* freestanding Hf0.5Zr0.5O2 membrane with (001) faces and 5 cation layers, derived from the tetragonal P42/nmc polymorph, indices defined for lattice constants 3.6, 3.6, 5.2 Å, hafnium and zirconium occupying alternate planes, nothing adsorbed: one-shot HSE06 on r2SCAN+rVV10 orbitals and geometries (remark: not checked against measurements; it may have no barrier to the lower form; only metastable) surface energy (mean of both faces) 1.29 J/m², relative energy with the bulk monoclinic (P21/c) phase set to zero 538.5 meV per cation